Calculated properties

| crystal | space group | system | method | remark | result |
|---|---|---|---|---|---|
| 0.25 ML O(hcp)/Ru(0001)-(2×2) | - | C atom (bonded to 3 H and N; one of 8 alike) of intact adsorbed Ti(NMe2)4, 0.99 nm⁻² coverage | r2SCAN ΔSCF on r2SCAN+rVV10 geometries | not checked against measurements | core-level C 1s binding-energy shift (relative to C bonded to 3 H and N in gaseous Ti(NMe2)4, a mean over 8 such atoms, after adding the adsorbate-free surface's work function) -0.39 eV; initial-state part of the C 1s shift (relative to C bonded to 3 H and N in gaseous Ti(NMe2)4, a mean over 8 such atoms, after adding the adsorbate-free surface's work function) 1.89 eV; final-state (screening) part of the C 1s shift (relative to C bonded to 3 H and N in gaseous Ti(NMe2)4, a mean over 8 such atoms, after adding the adsorbate-free surface's work function) -2.28 eV |
| Ru2Al3 | I4/mmm | free-standing 0.75 nm diameter [100] nanowire, 10 atoms per repeat, as Al6Ru4 | PBEsol on rescaled r2SCAN geometries | not checked against measurements | energy ΔE above the bulk crystalline phase (T = 0 K) 1.075 eV atom⁻¹; surface excess energy based on nominal area at 0 K 2.39 J/m² |
| O vacancy near the amorphous HfO2/amorphous Al2O3 interface | - | distance to interface 1 = 4.1 Å, in a-HfO2, Hf coordination number 3 | HSE06 | one site in one model | total spin moment in charge state -2 0.00 Bohr magnetons; shortest distance between Hf atoms on opposite sides of the vacancy, charge state -2 3.31 Å |
| amorphous-phase InGaZnO4 | - | O atom (bonded to 3 Ga; 2.86 Å from the defect) at interstitial H (charge +1; as a hydroxyl; nearest metals Ga at 2.5 Å, Ga at 2.5 Å, In at 2.8 Å, In at 2.8 Å and Ga at 3.2 Å) | r²SCAN | not checked against measurements; a learned potential made the glass; includes a lasting rearrangement of the glass; without the cell's charged background, about 0.2 eV higher per unit of positive charge; with the core hole its sign may differ | initial-state contribution to the O 1s binding energy shift from the average over O atoms in the defect-free film 0.69 eV; ΔE_B(O 1s, initial state) with respect to the same site in the defect-free cell 0.64 eV |
| Si-O bond of SiF2-O in the SiF2O(SiH2O)3 ring broken by aqueous H3PO4, as a cluster model of SiO2 | - | 3 added explicit waters, c(etchant) = 1 mol/L, along the associative path | ωB97M-V/C-PCM//B3LYP-D4 | this method missed its lab check; a structure keeps a stray imaginary mode | TS2 free energy referenced to the free reactants (H-transfer step, T = 25 °C) 62.9 kJ/mol |
| atomic I adsorbed on Si-terminated NbSi2(10-12) precovered with 9.8 Si per nm² | - | 1.53 nm² cell | rev-vdW-DF2 | - | net charge of the adsorbed species by Bader analysis -0.42 e; ΔΦ_ads 0.00 eV; maximum harmonic vibrational wavenumber of the adsorbate 126 cm-1 |
| the reaction SiH3F* → SiH2F* + H* on Ni/Si-terminated NiSi(010) (axes b < a < c) | - | - | rev-vdW-DF2 | not checked against measurements; a bond is so stretched that an adsorbate may be little more than its pieces | energy change of the surface reaction, each species adsorbed on its own -0.61 eV |
| amorphous indium gallium oxide with an atomic In:Ga ratio of 1:5 | - | O atom (bonded to 3 Ga at 1.82 to 1.92 Å) (the higher in coupling of 2 such), non-defective cell, melt-quench realization 8 | r2SCAN with semicore states | such values missed their lab check; a learned potential made the glass | ¹⁷O C_Q 5.35 MHz |
| wurtzite AlN | P63mc | O on N's site next to Zr on Al's site, charge +1, spin 1/2, about Cs symmetry, nucleus: Al with 4 N at 1.86 to 1.93 Å, 2.95 Å from the atom with the most spin, mean of 2 alike | r2SCAN on HSE06 geometries | - | aluminum-27 nuclear quadrupole coupling eQV_zz/h -5.12 MHz; N↑ − N↓ in the atom's Voronoi cell 0.012 electrons |
| OH-terminated bixbyite In2O3(111) with a bridging OH density of 3.4 nm⁻² | - | Cl atom (in Cl3Hf; bonded to Hf; accepting an H bond from O; one of 2 alike) of reacted HfCl4 (split into Cl3Hf (on In and O) and Cl (on In)), 0.56 nm⁻² coverage | r2SCAN ΔSCF on r2SCAN+rVV10 geometries | its lab check passed, but had no case like this; other products may be lower | Cl 2p3/2 core ionization energy (relative to the vacuum level of the surface with no adsorbate, calibrated using one experimental peak) 202.69 eV |
| cubic AlAs | - | complex formed by O substituting for As and Be substituting for Al, charge 0, C3v symmetry, local vibrational mode: the highest of 7, 2-fold degenerate | r²SCAN | - | harmonic vibrational wavenumber 555 cm-1; harmonic vibrational frequency (64-site supercell, single k-point) 562 cm-1 |
| ferroelectric orthorhombic HfO2 | - | complex formed by Zr substituting for Hf and Mg substituting for Hf, energetically preferred configuration in each charge state | r²SCAN | its two charges lie on unlike sites or axes; not checked against measurements | (2-/0) charge transition level above the VBM 0.51 eV; d(E_T − E_V)/dp, 0/-2 level 0 meV/GPa; d[E_C − ε(0/-2)]/dP 11 meV/GPa |
| H-covered diamond(111) | - | neutral S atom on C's site, 0.88 nm² cell | HSE06-D3(BJ)//r2SCAN+rVV10 | r2SCAN+rVV10 missed its lab check; a carrier lies partly on the slab's underside; includes a rearrangement of the surface; its electronic state is in doubt | ΔE_seg from layer 8 to layer 2 (negative values favour segregation) -4.29 eV |
| Si dangling bond bonded to two Si atoms and one Ge atom near the interface of a HfO2/SiO2 gate stack on strained Si0.5Ge0.5(001), Si0.5Ge0.5 at the in-plane lattice constant of Si | - | 0.6 Å into the Si0.5Ge0.5 from interface 4, the lower (001) face of Si0.5Ge0.5 against SiO2, total charge +1, reaction: Si-H + H on an anion → bare Si + H2 | HSE06 | one path at one site in one model; this method missed its lab check | reverse barrier 0.34 eV |
| O_i near the SiO2/Si-strained Si0.5Ge0.5(001) interface | - | 0.1 Å deep in Si0.5Ge0.5 from interface 1, bonded to 2 Si in the 0 charge state and to 2 Si in the -2 state | HSE06 | one site in one model; its rebonding leaves an atom further out short of a bond | total spin moment in charge state -1 1 Bohr magnetons; length of the shortest bond formed by the O atom, with Si, charge state -1 1.649 Å; atomic charge of O in the intrinsic atomic orbital basis, charge state -1 -0.91 e; Hirshfeld spin moment of the Si atom carrying the most spin, charge state -1 0.49 Bohr magnetons |
| rutile TiO2 | P4_2/mnm | Mg substituting for Ti, net magnetization 0 μB (q = 0), 1 μB (q = -1), metastable geometry for q = -1 | HISS | the same atoms are lower as another defect; one charge is never the lowest (negative U); depends on the cell's size; such barriers missed their lab check, and real ones can be far lower | E_b,n (classical, CC diagram, q = 0 before capture) 0.01 eV; Marcus-theory energy barrier to electron capture, initial charge 0 0.01 eV |
| a shorted capacitor of polar (Pca21) Hf0.5Zr0.5O2 (001) between W(110) electrodes | - | 8 cation planes thick, ordered alloy, bcc W strained to fit the film, abrupt single-domain model, polarization counted from cubic fluorite, polarized from bottom to top, with one added O atom in the bottom electrode, one per 79 Å², neutral cell | RPBE on r2SCAN+rVV10 geometries | not checked against measurements; the added atom left the layer that it was put in | incorporation energy of the added O relative to O2 at 0 K, uncorrected -0.08 eV |
| aqueous cleavage of the Si-Si bond of Si(OH)3-SiH2PH2 (a cluster model of phosphorus-doped silicon) by HF2⁻ | - | 3 added explicit waters, c(etchant) = 1 mol/L, along the associative path | PBE0-D3(BJ)/SMD//B3LYP-D4 | this method missed its lab check; the change with temperature is unreliable | log10(k_Eyring/s⁻¹) per bond at 80 °C with 1 mol/L etchant 2.6 |
| C | Fd-3m | O on C's site at the Frank partial of interstitial type, Burgers vector 1/3⟨111⟩, line along ⟨110⟩, fault plane (111), core structure: 5/7 ring, with every atom fourfold, one defect per 10.1 Å of line | r²SCAN | this method missed its lab check in Si | binding energy to the dislocation in charge state 0 (positive = attractive) 4.59 eV; binding energy to the dislocation in charge state +1 (positive = attractive) 4.18 eV; binding energy to the dislocation in charge state -1 (positive = attractive) 5.47 eV |
| amorphous gallium zinc oxide with an atomic Ga:Zn ratio of 1:2 | - | O atom (bonded to 1 Ga and 3 Zn; 3.04 Å from the defect) at interstitial H (charge +1; as a hydroxyl; nearest metals Ga at 2.4 Å, Zn at 2.5 Å, Zn at 2.6 Å, Zn at 2.8 Å and Ga at 2.9 Å) | r²SCAN | not checked against measurements; a learned potential made the glass; includes a lasting rearrangement of the glass; without the cell's charged background, about 0.2 eV higher per unit of positive charge; with the core hole its sign may differ | initial-state contribution to the O 1s binding energy shift from the average over O atoms in the defect-free film 0.27 eV; ΔE_B(O 1s, initial state) with respect to the same site in the defect-free cell -0.17 eV |
| LaLuO3 perovskite | - | monodomain P21/c phase under (111) epitaxial strain of -2%, referred to pseudocubic axes a ≤ b ≤ c, fixed-strain response at 0 K | r2SCAN+rVV10 with PBEsol's Born charges and ε∞ | not checked against measurements | isotropic average of the static dielectric tensor 27.1; out-of-plane static κ 28.2; ε_a(0) 29.3; total (electronic + ionic) dielectric constant along b 26.1; total (ionic + electronic) dielectric constant in the c direction 26.1 |
| a-SiO2 between two TiN(001) contacts (1.7 extra O/nm²) | - | Ti atom (bonded to 6 N at 1.98 to 2.37 Å; bonded to the added N; in the electrode's outer plane) at N on O's site (1.9 Å into the amorphous SiO2 from the electrode's outer plane) in a stack | r²SCAN | one small model of the interface | Bader atomic charge Q_B(Ti) in the electronic ground state 1.95 e |
| Cl on O's site in amorphous In-Ga-Zn oxide (In:Ga:Zn = 1:1:2) | - | at an O site originally bonded to Zn at 1.93 Å, Zn at 2.01 Å, In at 2.08 Å, Zn at 2.11 Å | r²SCAN | a learned potential made the glass; not checked against measurements; one site in one model; includes a lasting rearrangement of the glass | Fermi level, counted upwards from the conduction band minimum, at which the ion takes two electrons and parts into a neutral O vacancy and a distant ion (charge +1) 0.59 eV |
| BaF2 | Fm-3m | fluorite-type structure, in tension along [111], other stresses relaxed | r²SCAN | - | true stress in tension at 15% strain 6.16 GPa; true stress in tension at 17.5% strain 6.05 GPa; true stress in tension at 20% strain 5.77 GPa |
| substitutional Zn on an Al site near the amorphous Al2O3/amorphous InGaZn4O7 interface | - | distance to interface 2 = 1.9 Å, in a-Al2O3, O coordination number 5 | HSE06 | one site in one model; a metastable level; involves a charge at which the stack's own anions bond to each other; not converged with the cell's size; this method missed its lab check; includes rebonding | 1D configuration coordinate offset ΔQ, charge states +1/0 19.9 amu^½ Å |
| non-crystalline In–Ga–Zn oxide with [In]:[Ga]:[Zn] = 3:2:1 | - | O atom (bonded to 1 In and 2 Ga at 1.83 to 2.09 Å), non-defective cell, melt-quench realization 3 | LAK on r2SCAN geometries | such values missed their lab check; a learned potential made the glass | ¹⁷O C_Q 4.07 MHz |
| Ta4N5 | I4/m | K substituting for Ta, chemical potentials bounded by the elemental phases or spontaneous vacancy formation, competing compounds not considered | optB86b-vdW on r2SCAN geometries | not checked against measurements | K impurity formation energy in the Ta-rich limit, referenced to bulk K 5.21 eV; K impurity formation energy in the N-rich limit, referenced to bulk K 2.66 eV |
| α-cristobalite SiO2(101) with a single-silanol density of 4.9 nm⁻² | - | band of the C-C stretch of CH3 bonded to C (one mode per cell) at the reacting site after the step O-SiMe3* + AlMe2(OiPr) → O-AlMe(OiPr)* + SiMe4 (earlier: SiMe3(NMe2) binds at O-H and loses NMe2 as HNMe2), 1.6 nm² surface cell | r2SCAN+rVV10 | the product may have lower forms | avg. bond length (stretching bonds) 1.518 Å; bond-projected interatomic force constant in Cartesian coordinates 18.4 eV/Å²; contrib. of named motion to band 63 % |
| O out-diffusion at the Rh(100) surface | - | 6 O adatoms per cell (10.4 per nm²), the least tightly bound one going from its lowest-energy absorbed state 2.15–4.3 Å deep to the lowest-energy one up to 2.15 Å deep, the rest staying on the surface | BEEF-vdW on rescaled rev-vdW-DF2 geometries | not checked against measurements; the layer reconstructs the surface, and other reconstructions may be lower; not the effective barrier, as the route passes a lower minimum that would trap the atom | saddle-point energy relative to the initial site, ZPE not included 1.01 eV |
| the aqueous cleavage of the Si-O bond of Si(OH)3-OB(OH)3⁻ (a cluster model of borosilicate glass) by F⁻ with NH4⁺ | - | 3 further explicit waters, etchant at 1 mol/L, its parts already together, associative path | ωB97M-V/SMD//B3LYP-D4 | this method missed its lab check | electronic energy ΔE of the prereaction complex referenced to the free reactants -78.2 kJ/mol; electronic energy of transition state 1 (silicon–fluorine bond formation) referenced to the infinitely separated reactants -37.9 kJ/mol; first-intermediate (adduct) electronic energy relative to the free reactants -41.9 kJ/mol; electronic energy ΔE of the second TS (transfer of H) measured from the separated reactants -33.5 kJ/mol; E_el(INT2, adduct) − E_el(separated reactants) -37.8 kJ/mol; third-step (Si–O bond scission) transition-state electronic energy relative to the reactants at infinite separation -28.2 kJ/mol |
| 4H-SiC | - | complex formed by a C vacancy defect and P substituting for Si, on a hexagonal Si lattice site and a quasi-cubic C lattice site, total spin moment 1 μB in the 0 charge state and 0 μB in the -1 charge state | DD-r2SCAN | such values missed their lab check | E_em for electron capture at q = 0 (vertical, if radiative) 0.32 eV; E_opt (vertical), electron photoionization to the conduction band from charge -1 1.48 eV; vertical photoluminescence energy for hole capture at charge -1 2.02 eV; vertical photoionization energy for hole emission from charge state 0 3.18 eV |
| the reaction AlH2(CH3)* → AlH2* + CH3* on Al/Cu-terminated θ-CuAl2(101) | - | - | RPBE//rev-vdW-DF2 | this method puts whole depositions too far uphill | energy change of the surface reaction, each species adsorbed on its own 0.34 eV |